crystal, symmetry, method, remark, energy of mixing from GdLaO2 and GdLaN2 in the R-3m structure [meV/atom]
Gd2La2O3N, Pm, r2SCAN meta-GGA, doubtful: the cell and its end members may not have kept one structure, -50.30